compound & symmetry & case & theory & remark & surface energy [J/m2] \\
\hline
InAlSe2(100) slab & I4/mcm, No. 140 & 8.1 Å thick layer & HSE06 & doubtful: it includes the strain energy of another functional's geometry & 0.1 \\
BaLaAu2Sn2(11-20) slab & P-3m1, No. 164 & 9.6 Å thick layer & vdW-DF-C09 & doubtful: it includes the strain energy of another functional's geometry & 1.1 \\
HfTi4N5 & I4/mmm & (110) surface, 4.3 Å film & AM05 & doubtful: it includes the strain energy of another functional's geometry & 1.6 \\
TaMoFe4 & P-3m1 & (10-10) surface, 12.1 Å film & PBEsol & doubtful & 3.3 \\
In4Sn5(010) slab & C2/m, No. 12 & 4.8 Å thick layer & PET-MAD-S 1.6 (machine-learned potential) & - & 0.3 \\
CaVGe3(10-10) slab & P63/mmc, No. 194 & 5.3 Å thick layer & PBEsol & - & 1.1 \\
KSnBr3 (potassium tin tribromide) & Cmcm, No. 63 & (100) surface plane, 8.6 Å thick layer & r²SCAN & doubtful: it includes the strain energy of another functional's geometry & 0.2 \\
In4AlAs3Sb2(11-20) slab & R3m, No. 160 & 6.5 Å thick layer & r²SCAN & - & 0.5 \\
VRh & P4/mmm & (110) surface, 3.8 Å film & r²SCAN & - & 2.7 \\
ReFeP & Pnma & (010) surface, 5.6 Å film & PBEsol & - & 3.2 \\
Ag2GeSbS4(110) slab & Pmn21, No. 31 & 10.3 Å thick layer & r²SCAN & - & 0.0 \\
Zr4CoPt(101) slab & P4/mcc, No. 124 & 6.2 Å thick layer & HSE03 & doubtful: it includes the strain energy of another functional's geometry & 1.8 \\
CaRuIrSi2(100) slab & I-4m2, No. 119 & 8.2 Å thick layer & HSE06 & doubtful: it includes the strain energy of another functional's geometry & 2.1 \\
LaZnAl & Pnma & (110) surface, 7.9 Å film & SevenNet-l3i5 (machine-learned potential) & - & 1.0 \\
anticotunnite magnesium silicide(010) slab & - & 6.3 Å thick layer & PBEsol & - & 1.0 \\
CdHgO2 & R-3m & (11-20) surface, 5.2 Å film & r²SCAN & - & 0.6 \\
KNa2P(110) slab & Fm-3m, No. 225 & 12.7 Å thick layer & PBEsol & - & 0.4 \\
Cs2AgGaCl6(110) slab & Fm-3m, No. 225 & 7.2 Å thick layer & HSE06 & - & 0.1 \\
CoPt2Ni(11-20) slab & R-3m, No. 166 & 12.0 Å thick layer & MACE-MPA-0 (machine-learned potential) & - & 2.1 \\
Mg4YCu2(10-11) slab & R-3m, No. 166 & 12.2 Å thick layer & LDA & doubtful: it includes the strain energy of another functional's geometry & 1.0 \\
heazlewoodite-type trinickel diselenide(10-10) slab & - & 10.3 Å thick layer & r²SCAN & - & 1.0 \\
Pt6Cu5Sb(001) slab & Immm, No. 71 & 11.9 Å thick layer & PBEsol & - & 2.2 \\
La2PdO2(100) slab & I4/mmm, No. 139 & 3.9 Å thick layer & vdW-DF2 & doubtful: it includes the strain energy of another functional's geometry & 0.7 \\
CaLaSi2(001) slab & Cmcm, No. 63 & 13.1 Å thick layer & r2SCAN+D3(BJ) & - & 1.2 \\